First-principles data

transition-state theory with Eckart tunneling on PBE0-D3(BJ)//ωB97X-D3(BJ) predicts that the vapor-phase conversion of Ga(C$_2$H$_5$)$_3$ and CH$_3$ into Ga(C$_2$H$_4$)(C$_2$H$_5$)$_2$ and CH$_4$ by an abstraction mechanism has a log10 of the rate constant in cm³ molecule⁻¹ s⁻¹ (100 °C, high-pressure limit) of -16.9, a log10 of the rate constant in cm³ molecule⁻¹ s⁻¹ (200 °C, high-pressure limit) of -16.2, a log10 of the rate constant in cm³ molecule⁻¹ s⁻¹ (300 °C, high-pressure limit) of -15.7 and a log10 of the rate constant in cm³ molecule⁻¹ s⁻¹ (400 °C, high-pressure limit) of -15.2.

transition-state theory with Eckart tunneling on ωB97M-V//ωB97X-D3(BJ) gives the gas-phase abstraction Cu(CH3NC(CH3)NCH3) + OH → Cu(CH$_3$NC(CH$_2$)NCH$_3$) + H$_2$O (Me-amd: N,N'-dimethylacetamidinate) (remark: not checked against measurements; in ωB97M-V at 300 °C it's limited by collisions, so only an upper bound; overstated, as the saddle lies below the reactants; the pair may be trapped as a complex) a log10 of the rate constant in cm³ molecule⁻¹ s⁻¹ (100 °C, high-pressure limit) of -9.2, a log10 of the rate constant in cm³ molecule⁻¹ s⁻¹ (200 °C, high-pressure limit) of -9.2, a log10 of the rate constant in cm³ molecule⁻¹ s⁻¹ (300 °C, high-pressure limit) of -9.3 and a log10 of the rate constant in cm³ molecule⁻¹ s⁻¹ (400 °C, high-pressure limit) of -9.7.

transition-state theory with Eckart tunneling on r2SCAN-D4//ωB97X-D3(BJ) (ωB97X-V for some structures) predicts that vapor-phase GeH$_2$ insertion into a bond of WF$_6$ producing W(GeH$_2$F)F$_5$ (remark: the same calculation in ωB97M-V missed its lab check on rates; may be far slower at low pressure) has a log10 of the rate constant in cm³ molecule⁻¹ s⁻¹ (100 °C, high-pressure limit) of -13.7, a log10 of the rate constant in cm³ molecule⁻¹ s⁻¹ (200 °C, high-pressure limit) of -13.4, a log10 of the rate constant in cm³ molecule⁻¹ s⁻¹ (300 °C, high-pressure limit) of -13.3 and a log10 of the rate constant in cm³ molecule⁻¹ s⁻¹ (400 °C, high-pressure limit) of -13.1.

transition-state theory with Eckart tunneling on r2SCAN-D4//ωB97X-D3(BJ) predicts that the gas-phase proton-transfer reaction Al(CH$_3$)$_2$Cl + PH$_3$ → Al(CH$_3$)$_2$(PH$_2$) + HCl (remark: the same calculation in ωB97M-V missed its lab check on rates) has a log10 of the rate constant in cm³ molecule⁻¹ s⁻¹ (100 °C, high-pressure limit) of -26.8, a log10 of the rate constant in cm³ molecule⁻¹ s⁻¹ (200 °C, high-pressure limit) of -23.8, a log10 of the rate constant in cm³ molecule⁻¹ s⁻¹ (300 °C, high-pressure limit) of -21.9 and a log10 of the rate constant in cm³ molecule⁻¹ s⁻¹ (400 °C, high-pressure limit) of -20.5.

transition-state theory with Eckart tunneling on PBE0-D3(BJ)//ωB97X-D3(BJ) predicts that the gas-phase formation of BBr$_2$CH$_2$CH$_3$ and Al(C$_2$H$_5$)$_2$Br from BBr$_3$ and Al(C$_2$H$_5$)$_3$ via ligand exchange (remark: not checked against measurements; overstated, as the saddle lies below the reactants) has a log10 of the rate constant in cm³ molecule⁻¹ s⁻¹ (100 °C, high-pressure limit) of -15.1, a log10 of the rate constant in cm³ molecule⁻¹ s⁻¹ (200 °C, high-pressure limit) of -15.2, a log10 of the rate constant in cm³ molecule⁻¹ s⁻¹ (300 °C, high-pressure limit) of -15.3 and a log10 of the rate constant in cm³ molecule⁻¹ s⁻¹ (400 °C, high-pressure limit) of -15.3.

transition-state theory with Eckart tunneling on ωB97M-V//ωB97X-D3(BJ) (ωB97X-V for some structures) predicts that the gas-phase protolysis Ru(acac)2(CO)2 + HCl → Ru(acac)Cl(CO)2 + Hacac (Hacac: acetylacetone (enol), acac: acetylacetonate) (remark: this method missed its lab check on rates) has a log10 of the rate constant in cm³ molecule⁻¹ s⁻¹ (100 °C, high-pressure limit) of -23.4, a log10 of the rate constant in cm³ molecule⁻¹ s⁻¹ (200 °C, high-pressure limit) of -21.3, a log10 of the rate constant in cm³ molecule⁻¹ s⁻¹ (300 °C, high-pressure limit) of -19.9 and a log10 of the rate constant in cm³ molecule⁻¹ s⁻¹ (400 °C, high-pressure limit) of -18.9.

transition-state theory with Eckart tunneling on PBE0-D3(BJ)//ωB97X-D3(BJ) gives the gas-phase proton-transfer reaction Ta(CH$_3$O)$_2$(NH$_2$)$_3$ + NH$_3$ → Ta(CH$_3$O)(NH$_2$)$_4$ + CH$_3$OH (remark: the same calculation in ωB97M-V missed its lab check on rates) a log10 of the rate constant in cm³ molecule⁻¹ s⁻¹ (100 °C, high-pressure limit) of -20.9, a log10 of the rate constant in cm³ molecule⁻¹ s⁻¹ (200 °C, high-pressure limit) of -19.5, a log10 of the rate constant in cm³ molecule⁻¹ s⁻¹ (300 °C, high-pressure limit) of -18.5 and a log10 of the rate constant in cm³ molecule⁻¹ s⁻¹ (400 °C, high-pressure limit) of -17.8.

transition-state theory with Eckart tunneling on r2SCAN-D4//ωB97X-D3(BJ) gives the gas-phase protolysis WHCp2(OH) + H2O → WCp2(OH)2 + H2 (remark: the same calculation in ωB97M-V missed its lab check on rates) a log10 of the rate constant in cm³ molecule⁻¹ s⁻¹ (100 °C, high-pressure limit) of -35.6, a log10 of the rate constant in cm³ molecule⁻¹ s⁻¹ (200 °C, high-pressure limit) of -30.8, a log10 of the rate constant in cm³ molecule⁻¹ s⁻¹ (300 °C, high-pressure limit) of -27.6 and a log10 of the rate constant in cm³ molecule⁻¹ s⁻¹ (400 °C, high-pressure limit) of -25.4.

transition-state theory with Eckart tunneling on CCSD(T)//ωB97X-D3(BJ) predicts that the Nb(CH$_2$)(CH$_3$)$_2$Cl$_2$ + H$_2$ abstraction channel of the gas-phase H + Nb(CH$_3$)$_3$Cl$_2$ reaction (remark: not checked against measurements; its basis overbinds saddles with such heavy atoms, so the barrier is probably too low) has a log10 of the rate constant in cm³ molecule⁻¹ s⁻¹ (100 °C, high-pressure limit) of -14.0, a log10 of the rate constant in cm³ molecule⁻¹ s⁻¹ (200 °C, high-pressure limit) of -13.3, a log10 of the rate constant in cm³ molecule⁻¹ s⁻¹ (300 °C, high-pressure limit) of -12.7 and a log10 of the rate constant in cm³ molecule⁻¹ s⁻¹ (400 °C, high-pressure limit) of -12.3.

transition-state theory with Eckart tunneling on PW6B95-D3(BJ)//ωB97X-D3(BJ) predicts that the gas-phase abstraction Ir(ethylcyclopentadienyl)(CO)2 + CH$_3$ → Ir(cyclo[C(CH$_2$CH$_2$)CHCHCHCH])(CO)$_2$ + CH$_4$ (remark: not checked against measurements) has a log10 of the rate constant in cm³ molecule⁻¹ s⁻¹ (100 °C, high-pressure limit) of -18.9, a log10 of the rate constant in cm³ molecule⁻¹ s⁻¹ (200 °C, high-pressure limit) of -18.0, a log10 of the rate constant in cm³ molecule⁻¹ s⁻¹ (300 °C, high-pressure limit) of -17.3 and a log10 of the rate constant in cm³ molecule⁻¹ s⁻¹ (400 °C, high-pressure limit) of -16.7.

transition-state theory with Eckart tunneling on PW6B95-D3(BJ)//ωB97X-D3(BJ) predicts that the gas-phase reaction Rh(Me-amd)(CO) + HF → RhH(Me-amd)F(CO) (Me-amd: N,N'-dimethylacetamidinate) (remark: the same calculation in ωB97M-V missed its lab check on rates; may be far slower at low pressure) has a log10 of the rate constant in cm³ molecule⁻¹ s⁻¹ (100 °C, high-pressure limit) of -15.5, a log10 of the rate constant in cm³ molecule⁻¹ s⁻¹ (200 °C, high-pressure limit) of -15.1, a log10 of the rate constant in cm³ molecule⁻¹ s⁻¹ (300 °C, high-pressure limit) of -14.7 and a log10 of the rate constant in cm³ molecule⁻¹ s⁻¹ (400 °C, high-pressure limit) of -14.5.

transition-state theory with Eckart tunneling on PW6B95-D3(BJ)//ωB97X-D3(BJ) gives the oxidative addition Ru(CH$_2$CHCH$_2$)$_2$(g) + CH$_3$OH(g) → RuH(CH$_2$CHCH$_2$)$_2$(CH$_3$O)(g) (remark: the same calculation in ωB97M-V missed its lab check on rates; may be far slower at low pressure) a log10 of the rate constant in cm³ molecule⁻¹ s⁻¹ (100 °C, high-pressure limit) of -19.5, a log10 of the rate constant in cm³ molecule⁻¹ s⁻¹ (200 °C, high-pressure limit) of -18.5, a log10 of the rate constant in cm³ molecule⁻¹ s⁻¹ (300 °C, high-pressure limit) of -17.8 and a log10 of the rate constant in cm³ molecule⁻¹ s⁻¹ (400 °C, high-pressure limit) of -17.2.

transition-state theory with Eckart tunneling on ωB97M-V//ωB97X-D3(BJ) predicts that vapor-phase GeH$_2$ insertion into a bond of TiBr$_4$ producing Ti(GeH$_2$Br)Br$_3$ (remark: this method missed its lab check on rates; overstated, as the saddle lies below the reactants; may be far slower at low pressure) has a log10 of the rate constant in cm³ molecule⁻¹ s⁻¹ (100 °C, high-pressure limit) of -10.2, a log10 of the rate constant in cm³ molecule⁻¹ s⁻¹ (200 °C, high-pressure limit) of -10.8, a log10 of the rate constant in cm³ molecule⁻¹ s⁻¹ (300 °C, high-pressure limit) of -11.2 and a log10 of the rate constant in cm³ molecule⁻¹ s⁻¹ (400 °C, high-pressure limit) of -11.4.

transition-state theory with Eckart tunneling on r2SCAN-D4//ωB97X-D3(BJ) gives the gas-phase proton-transfer reaction SiF$_2$(CH$_3$)$_2$ + HF → SiF$_3$CH$_3$ + CH$_4$ (remark: the same calculation in ωB97M-V missed its lab check on rates) a log10 of the rate constant in cm³ molecule⁻¹ s⁻¹ (100 °C, high-pressure limit) of -29.5, a log10 of the rate constant in cm³ molecule⁻¹ s⁻¹ (200 °C, high-pressure limit) of -26.1, a log10 of the rate constant in cm³ molecule⁻¹ s⁻¹ (300 °C, high-pressure limit) of -23.8 and a log10 of the rate constant in cm³ molecule⁻¹ s⁻¹ (400 °C, high-pressure limit) of -22.2.

transition-state theory with Eckart tunneling on PBE0-D3(BJ)//ωB97X-D3(BJ) predicts that the gas-phase ligand exchange Ir(acac)(CO)2 + GeH4 → IrH(CO)2 + GeH3OC(CH3)(CHC(CH3)(O)) (acac: acetylacetonate) (remark: not checked against measurements) has a log10 of the rate constant in cm³ molecule⁻¹ s⁻¹ (100 °C, high-pressure limit) of -35.1, a log10 of the rate constant in cm³ molecule⁻¹ s⁻¹ (200 °C, high-pressure limit) of -29.0, a log10 of the rate constant in cm³ molecule⁻¹ s⁻¹ (300 °C, high-pressure limit) of -25.7 and a log10 of the rate constant in cm³ molecule⁻¹ s⁻¹ (400 °C, high-pressure limit) of -23.8.

transition-state theory with Eckart tunneling on ωB97M-V//ωB97X-D3(BJ) gives the gas-phase protolysis Ir(CH3O)F5 + CH3OH → Ir(CH3O)2F4 + HF (remark: this method missed its lab check on rates; one step's saddle wasn't found in DFT; strong spin-orbit coupling is left out) a log10 of the rate constant in cm³ molecule⁻¹ s⁻¹ (100 °C, high-pressure limit) of -21.2, a log10 of the rate constant in cm³ molecule⁻¹ s⁻¹ (200 °C, high-pressure limit) of -19.6, a log10 of the rate constant in cm³ molecule⁻¹ s⁻¹ (300 °C, high-pressure limit) of -18.4 and a log10 of the rate constant in cm³ molecule⁻¹ s⁻¹ (400 °C, high-pressure limit) of -17.6.

transition-state theory with Eckart tunneling on r2SCAN-D4//ωB97X-D3(BJ) predicts that the gas-phase proton-transfer reaction BCl$_2$I + HI → BClI$_2$ + HCl (remark: the same calculation in ωB97M-V missed its lab check on rates) has a log10 of the rate constant in cm³ molecule⁻¹ s⁻¹ (100 °C, high-pressure limit) of -25.3, a log10 of the rate constant in cm³ molecule⁻¹ s⁻¹ (200 °C, high-pressure limit) of -22.7, a log10 of the rate constant in cm³ molecule⁻¹ s⁻¹ (300 °C, high-pressure limit) of -21.0 and a log10 of the rate constant in cm³ molecule⁻¹ s⁻¹ (400 °C, high-pressure limit) of -19.7.

transition-state theory with Eckart tunneling on ωB97M-V//ωB97X-D3(BJ) gives the gas-phase protolysis TaH3Cp2 + HCl → TaH3CpCl + CpH (remark: this method missed its lab check on rates) a log10 of the rate constant in cm³ molecule⁻¹ s⁻¹ (100 °C, high-pressure limit) of -36.4, a log10 of the rate constant in cm³ molecule⁻¹ s⁻¹ (200 °C, high-pressure limit) of -31.4, a log10 of the rate constant in cm³ molecule⁻¹ s⁻¹ (300 °C, high-pressure limit) of -28.1 and a log10 of the rate constant in cm³ molecule⁻¹ s⁻¹ (400 °C, high-pressure limit) of -25.8.

transition-state theory with Eckart tunneling on r2SCAN-D4//ωB97X-D3(BJ) gives the gas-phase ligand exchange Co(acac)2 + Si2H6 → CoH(acac) + CH3C(O)CHC(CH3)OSiH2SiH3 (acac: acetylacetonate) (remark: not checked against measurements) a log10 of the rate constant in cm³ molecule⁻¹ s⁻¹ (100 °C, high-pressure limit) of -30.4, a log10 of the rate constant in cm³ molecule⁻¹ s⁻¹ (200 °C, high-pressure limit) of -25.5, a log10 of the rate constant in cm³ molecule⁻¹ s⁻¹ (300 °C, high-pressure limit) of -22.3 and a log10 of the rate constant in cm³ molecule⁻¹ s⁻¹ (400 °C, high-pressure limit) of -20.4.

transition-state theory with Eckart tunneling on PW6B95-D3(BJ)//ωB97X-D3(BJ) predicts that the gas-phase formation of ScHBr$_2$ and SiHBrCl$_2$ from ScBr$_3$ and SiH$_2$Cl$_2$ via ligand exchange (remark: not checked against measurements; in ωB97M-V at 300 °C it's limited by the products' separation, so only an upper bound) has a log10 of the rate constant in cm³ molecule⁻¹ s⁻¹ (100 °C, high-pressure limit) of -27.7, a log10 of the rate constant in cm³ molecule⁻¹ s⁻¹ (200 °C, high-pressure limit) of -23.5, a log10 of the rate constant in cm³ molecule⁻¹ s⁻¹ (300 °C, high-pressure limit) of -20.7 and a log10 of the rate constant in cm³ molecule⁻¹ s⁻¹ (400 °C, high-pressure limit) of -18.8.

transition-state theory with Eckart tunneling on PW6B95-D3(BJ)//ωB97X-D3(BJ) predicts that the bimolecular gas-phase O-transfer step from Ir(CH$_2$CHCH$_2$)(CO)$_2$ + N$_2$O to IrO(CH$_2$CHCH$_2$)(CO)$_2$ + N$_2$ (remark: the same calculation in ωB97M-V missed its lab check on rates; a far lower saddle may exist) has a log10 of the rate constant in cm³ molecule⁻¹ s⁻¹ (100 °C, high-pressure limit) of -38.8, a log10 of the rate constant in cm³ molecule⁻¹ s⁻¹ (200 °C, high-pressure limit) of -33.3, a log10 of the rate constant in cm³ molecule⁻¹ s⁻¹ (300 °C, high-pressure limit) of -29.7 and a log10 of the rate constant in cm³ molecule⁻¹ s⁻¹ (400 °C, high-pressure limit) of -27.1.

transition-state theory with Eckart tunneling on r2SCAN-D4//ωB97X-D3(BJ) predicts that the gas-phase formation of WBrF4 and HBr from WBr2F3 and HF by protonolysis (remark: the same calculation in ωB97M-V missed its lab check on rates; overstated, as the saddle lies below the reactants; strong spin-orbit coupling is left out) has a log10 of the rate constant in cm³ molecule⁻¹ s⁻¹ (100 °C, high-pressure limit) of -10.0, a log10 of the rate constant in cm³ molecule⁻¹ s⁻¹ (200 °C, high-pressure limit) of -10.7, a log10 of the rate constant in cm³ molecule⁻¹ s⁻¹ (300 °C, high-pressure limit) of -11.1 and a log10 of the rate constant in cm³ molecule⁻¹ s⁻¹ (400 °C, high-pressure limit) of -11.5.

transition-state theory with Eckart tunneling on PBE0-D3(BJ)//ωB97X-D3(BJ) gives the gas-phase oxidative addition Rh(C$_2$H$_4$)(acac) + H$_2$S → RhH(C$_2$H$_4$)(acac)(SH) (acac: acetylacetonate) (remark: the same calculation in ωB97M-V missed its lab check on rates; in ωB97M-V at 300 °C it's limited by collisions, so only an upper bound; overstated, as the saddle lies below the reactants; may be far slower at low pressure) a log10 of the rate constant in cm³ molecule⁻¹ s⁻¹ (100 °C, high-pressure limit) of -9.4, a log10 of the rate constant in cm³ molecule⁻¹ s⁻¹ (200 °C, high-pressure limit) of -9.3, a log10 of the rate constant in cm³ molecule⁻¹ s⁻¹ (300 °C, high-pressure limit) of -9.3 and a log10 of the rate constant in cm³ molecule⁻¹ s⁻¹ (400 °C, high-pressure limit) of -9.3.

transition-state theory with Eckart tunneling on PW6B95-D3(BJ)//ωB97X-D3(BJ) gives the gas-phase protolysis Ni(CH2CHCH2)Cp + (CH3)2NNH2 → Ni(CH3N(CH3)NH)Cp + CH3CHCH2 (remark: the same calculation in ωB97M-V missed its lab check on rates) a log10 of the rate constant in cm³ molecule⁻¹ s⁻¹ (100 °C, high-pressure limit) of -26.3, a log10 of the rate constant in cm³ molecule⁻¹ s⁻¹ (200 °C, high-pressure limit) of -24.2, a log10 of the rate constant in cm³ molecule⁻¹ s⁻¹ (300 °C, high-pressure limit) of -22.8 and a log10 of the rate constant in cm³ molecule⁻¹ s⁻¹ (400 °C, high-pressure limit) of -21.7.

transition-state theory with Eckart tunneling on r2SCAN-D4//ωB97X-D3(BJ) gives the gas-phase insertion WH2Cp2 + GeH2 → WH(GeH3)Cp2 (remark: the same calculation in ωB97M-V missed its lab check on rates; overstated, as the saddle lies below the reactants; may be far slower at low pressure) a log10 of the rate constant in cm³ molecule⁻¹ s⁻¹ (100 °C, high-pressure limit) of -9.5, a log10 of the rate constant in cm³ molecule⁻¹ s⁻¹ (200 °C, high-pressure limit) of -9.5, a log10 of the rate constant in cm³ molecule⁻¹ s⁻¹ (300 °C, high-pressure limit) of -9.6 and a log10 of the rate constant in cm³ molecule⁻¹ s⁻¹ (400 °C, high-pressure limit) of -9.8.

transition-state theory with Eckart tunneling on ωB97M-V//ωB97X-D3(BJ) predicts that the gas-phase proton-transfer reaction SiHI$_2$CH$_3$ + HI → SiHI$_3$ + CH$_4$ (remark: this method missed its lab check on rates) has a log10 of the rate constant in cm³ molecule⁻¹ s⁻¹ (100 °C, high-pressure limit) of -40.8, a log10 of the rate constant in cm³ molecule⁻¹ s⁻¹ (200 °C, high-pressure limit) of -35.1, a log10 of the rate constant in cm³ molecule⁻¹ s⁻¹ (300 °C, high-pressure limit) of -31.3 and a log10 of the rate constant in cm³ molecule⁻¹ s⁻¹ (400 °C, high-pressure limit) of -28.6.

transition-state theory with Eckart tunneling on PW6B95-D3(BJ)//ωB97X-D3(BJ) predicts that the gas-phase silylation reaction IrCl(CO)$_3$ + Si$_2$Cl$_6$ → Ir(SiCl$_3$)(CO)$_3$ + SiCl$_4$ (remark: not checked against measurements) has a log10 of the rate constant in cm³ molecule⁻¹ s⁻¹ (100 °C, high-pressure limit) of -30.0, a log10 of the rate constant in cm³ molecule⁻¹ s⁻¹ (200 °C, high-pressure limit) of -27.0, a log10 of the rate constant in cm³ molecule⁻¹ s⁻¹ (300 °C, high-pressure limit) of -25.1 and a log10 of the rate constant in cm³ molecule⁻¹ s⁻¹ (400 °C, high-pressure limit) of -23.6.

transition-state theory with Eckart tunneling on ωB97M-V//ωB97X-D3(BJ) predicts that the gas-phase silylation reaction VCl$_4$ + SiHCl$_3$ → V(SiCl$_3$)Cl$_3$ + HCl (remark: not checked against measurements; spin-contaminated) has a log10 of the rate constant in cm³ molecule⁻¹ s⁻¹ (100 °C, high-pressure limit) of -38.9, a log10 of the rate constant in cm³ molecule⁻¹ s⁻¹ (200 °C, high-pressure limit) of -33.7, a log10 of the rate constant in cm³ molecule⁻¹ s⁻¹ (300 °C, high-pressure limit) of -30.2 and a log10 of the rate constant in cm³ molecule⁻¹ s⁻¹ (400 °C, high-pressure limit) of -27.8.

transition-state theory with Eckart tunneling on PBE0-D3(BJ)//ωB97X-D3(BJ) predicts that the gas-phase abstraction GaF3 + GeH3 → GaF2 + GeH3F (remark: overstated, as the saddle lies below the reactants) has a log10 of the rate constant in cm³ molecule⁻¹ s⁻¹ (100 °C, high-pressure limit) of -10.5, a log10 of the rate constant in cm³ molecule⁻¹ s⁻¹ (200 °C, high-pressure limit) of -11.0, a log10 of the rate constant in cm³ molecule⁻¹ s⁻¹ (300 °C, high-pressure limit) of -11.4 and a log10 of the rate constant in cm³ molecule⁻¹ s⁻¹ (400 °C, high-pressure limit) of -11.6.

transition-state theory with Eckart tunneling on r2SCAN-D4//ωB97X-D3(BJ) gives the vapor-phase reaction of SiH$_3$N(CH$_3$)$_2$ with In(CH$_3$)$_3$ to form SiH$_2$(CH$_3$)(N(CH$_3$)$_2$) and InH(CH$_3$)$_2$ (remark: not checked against measurements) a log10 of the rate constant in cm³ molecule⁻¹ s⁻¹ (100 °C, high-pressure limit) of -27.2, a log10 of the rate constant in cm³ molecule⁻¹ s⁻¹ (200 °C, high-pressure limit) of -24.9, a log10 of the rate constant in cm³ molecule⁻¹ s⁻¹ (300 °C, high-pressure limit) of -23.4 and a log10 of the rate constant in cm³ molecule⁻¹ s⁻¹ (400 °C, high-pressure limit) of -22.3.

transition-state theory with Eckart tunneling on ωB97M-V//ωB97X-D3(BJ) gives the gas-phase ligand exchange WBr5 + BCl3 → WBr4Cl + BBrCl2 (remark: not checked against measurements; strong spin-orbit coupling is left out) a log10 of the rate constant in cm³ molecule⁻¹ s⁻¹ (100 °C, high-pressure limit) of -18.1, a log10 of the rate constant in cm³ molecule⁻¹ s⁻¹ (200 °C, high-pressure limit) of -17.5, a log10 of the rate constant in cm³ molecule⁻¹ s⁻¹ (300 °C, high-pressure limit) of -17.2 and a log10 of the rate constant in cm³ molecule⁻¹ s⁻¹ (400 °C, high-pressure limit) of -16.9.

transition-state theory with Eckart tunneling on r2SCAN-D4//ωB97X-D3(BJ) gives the gas-phase protolysis Pt(MeCp)(CH3)3 + PH3 → Pt(MeCp)(CH3)2(PH2) + CH4 (remark: the same calculation in ωB97M-V missed its lab check on rates) a log10 of the rate constant in cm³ molecule⁻¹ s⁻¹ (100 °C, high-pressure limit) of -32.5, a log10 of the rate constant in cm³ molecule⁻¹ s⁻¹ (200 °C, high-pressure limit) of -28.6, a log10 of the rate constant in cm³ molecule⁻¹ s⁻¹ (300 °C, high-pressure limit) of -25.9 and a log10 of the rate constant in cm³ molecule⁻¹ s⁻¹ (400 °C, high-pressure limit) of -24.0.